[DFT-PBE] Sr3Ir4Zn8 in I4/mmm: formation energy per atom = -0.3 eV per atom
[DFT (r2SCAN)] LiCrTi2O6 in R3: formation energy per atom = -3.0 eV per atom
[r²SCAN+U] Sr2FeInO5 in Ima2: formation energy per atom = -2.4 eV per atom
[DFT (r2SCAN)] RhSi in P4/mmm: formation energy per atom = -0.5 eV per atom; vs measured: RhSi (P213): formation enthalpy -122.17 kJ/mol
[DFT-PBE] BaCoF4 in Cmc21: formation energy per atom = -2.8 eV per atom
[DFT-PBE] Tl3AlF6 in R-3m: formation energy per atom = -2.5 eV per atom
[DFT (r2SCAN)] MnNiGe in P-62m: formation energy per atom = -0.3 eV per atom
[r²SCAN+U] LiCaVO4 in I212121: formation energy per atom = -2.8 eV per atom
[r²SCAN+U] FeTiF8 in C2/m: formation energy per atom = -2.8 eV per atom
[DFT (r2SCAN)] Na9Au in P63/m, ISPIN = 1: formation energy per atom = 0.0 eV per atom
[DFT-PBE] Li3Tc2O8 in R-3m: formation energy per atom = -1.7 eV per atom
[DFT (r2SCAN)] HgZnS2 in I-42d: formation energy per atom = -0.6 eV per atom